Task: estimate the the study of a defect in DD-RSH-CAM (with r²SCAN+rVV10's lattice and size correction) result for a Br interstitial defect in Zn2HgTe3 [Cc].
Answer: donor ionisation energy E_C − E_D calculated with DD-RSH-CAM 0.76 eV, defect acceptor ionization energy E_A − E_V from DD-RSH-CAM 1.17 eV and distance of the deepest charge transition level from the closer band edge, calculated with DD-RSH-CAM 0.76 eV

Q: What does the study of a defect in DD-RSH-CAM (on r²SCAN+rVV10's structures) give for a Bi interstitial defect in Sb2F7 [P21/m]?
A: The donor ionisation energy E_C − E_D calculated with DD-RSH-CAM is 2.77 eV, the defect acceptor ionization energy E_A − E_V from DD-RSH-CAM is 4.92 eV and the distance of the deepest charge transition level from the closer band edge, calculated with DD-RSH-CAM is 3.71 eV.

Task: estimate the a hydrogen-like model (on r²SCAN's band mass) result for a Na interstitial defect in alpha-zinc diphosphide [P43212] (remark: a hydrogen-like estimate).
Answer: donor ionisation energy E_C − E_D calculated with DD-RSH-CAM 0.16 eV and distance of the deepest charge transition level from the closer band edge, calculated with DD-RSH-CAM 0.16 eV

Q: What does the study of a defect in DD-RSH-CAM (with r²SCAN's lattice and size correction) give for interstitial Zn in Bi3InO6 [R-3]?
A: The donor ionisation energy E_C − E_D calculated with DD-RSH-CAM is 1.09 eV and the distance of the deepest charge transition level from the closer band edge, calculated with DD-RSH-CAM is 1.09 eV.

Task: estimate the the study of a defect in DD-RSH-CAM (with r²SCAN's lattice and size correction) result for a Cd interstitial defect in silver thioarsenate [Pmn21].
Answer: donor ionisation energy E_C − E_D calculated with DD-RSH-CAM 1.01 eV and distance of the deepest charge transition level from the closer band edge, calculated with DD-RSH-CAM 1.01 eV

Q: What does the study of a defect in DD-RSH-CAM (with r²SCAN+rVV10's lattice and size correction) give for a P interstitial defect in luzonite-type Ga3InAs4?
A: The donor ionisation energy E_C − E_D calculated with DD-RSH-CAM is 0.01 eV, the defect acceptor ionization energy E_A − E_V from DD-RSH-CAM is 1.13 eV and the distance of the deepest charge transition level from the closer band edge, calculated with DD-RSH-CAM is 0.01 eV.

Q: What does the study of a defect in DD-RSH-CAM (with r²SCAN+rVV10's lattice and size correction) give for Li substituting for Pb in PbCs2O2 [P-1]?
A: The donor ionisation energy E_C − E_D calculated with DD-RSH-CAM is 2.79 eV, the defect acceptor ionization energy E_A − E_V from DD-RSH-CAM is 1.94 eV and the distance of the deepest charge transition level from the closer band edge, calculated with DD-RSH-CAM is 1.74 eV.

Task: estimate the a hydrogen-like model (on r²SCAN+rVV10's band mass) result for a H interstitial defect in RhSbTe [P213] (remark: a hydrogen-like estimate).
Answer: donor ionisation energy E_C − E_D calculated with DD-RSH-CAM 0.03 eV and distance of the deepest charge transition level from the closer band edge, calculated with DD-RSH-CAM 0.03 eV

Task: estimate the a hydrogen-like model (on r²SCAN+rVV10's band mass) result for a native Ca interstitial in anti-Ruddlesden–Popper Bi2Ca4O (remark: a hydrogen-like estimate).
Answer: donor ionisation energy E_C − E_D calculated with DD-RSH-CAM 0.01 eV and distance of the deepest charge transition level from the closer band edge, calculated with DD-RSH-CAM 0.02 eV

Q: What does the study of a defect in DD-RSH-CAM (with r²SCAN+rVV10's lattice and size correction) give for Na substituting for Sn in Sn2CaO3 [Pnma]?
A: The donor ionisation energy E_C − E_D calculated with DD-RSH-CAM is 2.19 eV, the defect acceptor ionization energy E_A − E_V from DD-RSH-CAM is 0.81 eV and the distance of the deepest charge transition level from the closer band edge, calculated with DD-RSH-CAM is 0.81 eV.

Q: What does the study of a defect in DD-RSH-CAM (with r²SCAN's lattice and size correction) give for a Ga-on-Se antisite in Ga4CdAs4Se [R3m]?
A: The donor ionisation energy E_C − E_D calculated with DD-RSH-CAM is 0.48 eV, the defect acceptor ionization energy E_A − E_V from DD-RSH-CAM is 1.19 eV and the distance of the deepest charge transition level from the closer band edge, calculated with DD-RSH-CAM is 0.48 eV.

Q: What does the study of a defect in DD-RSH-CAM (with r²SCAN+rVV10's lattice and size correction) give for a N interstitial defect in 1T-tin disulfide?
A: The donor ionisation energy E_C − E_D calculated with DD-RSH-CAM is 1.43 eV, the defect acceptor ionization energy E_A − E_V from DD-RSH-CAM is 1.78 eV and the distance of the deepest charge transition level from the closer band edge, calculated with DD-RSH-CAM is 1.35 eV.

Q: What does the study of a defect in DD-RSH-CAM (with r²SCAN+rVV10's lattice and size correction) give for a Po interstitial defect in cinnabar mercury telluride?
A: The donor ionisation energy E_C − E_D calculated with DD-RSH-CAM is 0.27 eV and the distance of the deepest charge transition level from the closer band edge, calculated with DD-RSH-CAM is 0.30 eV.

Q: What does the study of a defect in DD-RSH-CAM (in r²SCAN+rVV10's lattice) give for interstitial Br in CsSrCl3 [Pnma]?
A: The donor ionisation energy E_C − E_D calculated with DD-RSH-CAM is 5.61 eV, the defect acceptor ionization energy E_A − E_V from DD-RSH-CAM is 3.45 eV and the distance of the deepest charge transition level from the closer band edge, calculated with DD-RSH-CAM is 3.45 eV.

Task: estimate the a hydrogen-like model (on r²SCAN+rVV10's band mass) result for a Se-on-Si antisite in Bi4SiSe7 [P-3m1] (remark: a hydrogen-like estimate).
Answer: donor ionisation energy E_C − E_D calculated with DD-RSH-CAM 0.00 eV and distance of the deepest charge transition level from the closer band edge, calculated with DD-RSH-CAM 0.00 eV

Q: What does the study of a defect in DD-RSH-CAM (with r²SCAN's lattice and size correction) give for Be on Al's site in CaAl2O4 [P21/c]?
A: The donor ionisation energy E_C − E_D calculated with DD-RSH-CAM is 5.79 eV, the defect acceptor ionization energy E_A − E_V from DD-RSH-CAM is 3.35 eV and the distance of the deepest charge transition level from the closer band edge, calculated with DD-RSH-CAM is 3.35 eV.

Q: What does the study of a defect in DD-RSH-CAM (with r²SCAN+rVV10's lattice and size correction) give for a F interstitial defect in ZnAg2SiTe4 [I-4]?
A: The donor ionisation energy E_C − E_D calculated with DD-RSH-CAM is 1.36 eV, the defect acceptor ionization energy E_A − E_V from DD-RSH-CAM is 0.59 eV and the distance of the deepest charge transition level from the closer band edge, calculated with DD-RSH-CAM is 0.59 eV.

Task: estimate the the study of a defect in DD-RSH-CAM (on r²SCAN+rVV10's structures) result for a Cl interstitial defect in Al2SbAs [P-4m2].
Answer: donor ionisation energy E_C − E_D calculated with DD-RSH-CAM 0.70 eV, defect acceptor ionization energy E_A − E_V from DD-RSH-CAM 0.72 eV and distance of the deepest charge transition level from the closer band edge, calculated with DD-RSH-CAM 0.70 eV

Task: estimate the the study of a defect in DD-RSH-CAM (with r²SCAN+rVV10's lattice and size correction) result for a H interstitial defect in orthorhombic silicon disulfide.
Answer: donor ionisation energy E_C − E_D calculated with DD-RSH-CAM 2.14 eV, defect acceptor ionization energy E_A − E_V from DD-RSH-CAM 2.92 eV, distance of the deepest charge transition level from the closer band edge, calculated with DD-RSH-CAM 2.14 eV and formation energy of interstitial H⁺ with the Fermi level at the valence band maximum (DD-RSH-CAM, H2 gas reference) -0.51 eV

Q: What does the study of a defect in DD-RSH-CAM (with r²SCAN+rVV10's lattice and size correction) give for a Se interstitial defect in CdHg2S3 [Cc]?
A: The donor ionisation energy E_C − E_D calculated with DD-RSH-CAM is 0.14 eV and the distance of the deepest charge transition level from the closer band edge, calculated with DD-RSH-CAM is 0.51 eV.

Task: estimate the the study of a defect in DD-RSH-CAM (with r²SCAN+rVV10's lattice and size correction) result for a Mg interstitial defect in Sn2CaP2 [P63/mmc].
Answer: donor ionisation energy E_C − E_D calculated with DD-RSH-CAM 0.70 eV, defect acceptor ionization energy E_A − E_V from DD-RSH-CAM 0.35 eV and distance of the deepest charge transition level from the closer band edge, calculated with DD-RSH-CAM 0.35 eV

Q: What does the study of a defect in DD-RSH-CAM (with r²SCAN+rVV10's lattice and size correction) give for a Mn interstitial defect in orthorhombic silicon diarsenide?
A: The donor ionisation energy E_C − E_D calculated with DD-RSH-CAM is 0.18 eV and the distance of the deepest charge transition level from the closer band edge, calculated with DD-RSH-CAM is 0.36 eV.

Task: estimate the a hydrogen-like model (on r²SCAN's band mass) result for an Ag interstitial defect in Ga3ScN4 [Cm] (remark: a hydrogen-like estimate).
Answer: donor ionisation energy E_C − E_D calculated with DD-RSH-CAM 0.02 eV

Q: What does the study of a defect in DD-RSH-CAM (with r²SCAN+rVV10's lattice and size correction) give for an In-on-As antisite in AlIn7As8 [F-43m]?
A: The donor ionisation energy E_C − E_D calculated with DD-RSH-CAM is 0.36 eV and the distance of the deepest charge transition level from the closer band edge, calculated with DD-RSH-CAM is 0.36 eV.